Simulation summary

compound; system; functional; remark; total Bader charge of the molecule [e]; on-molecule spin as a fraction of the free-molecule spin (S/S_free); intramolecular bond distance [Å]; maximum host-atom displacement [Å]; strain energy stored in the glass [eV]
amorphous SiO2; one NO molecule, at one cell's lowest site, centred 3.19 Å from the nearest atom of the undisturbed glass, closest contact N to O 2.97 Å, at rest; r²SCAN+rVV10; "a learned potential made the glass; the search can miss sites where the gas takes an electron or reacts"; -0.01; 0.99; 1.166; 0.03; 0.00